Within HSEsol, tetragonal Cu₂InGaSe₄ (space group I4̄2m) (remark: doubtful: it includes the strain energy of another functional's geometry) is found to have an energy of mixing from CuInSe2 and CuGaSe2 in the P-4m2 structure of -2.562 meV/atom.